HSE06 hybrid DFT run on rhombohedral GdOF finished: computed minimum direct band gap = 6.38 eV, computed band gap including spin-orbit coupling = 6.29 eV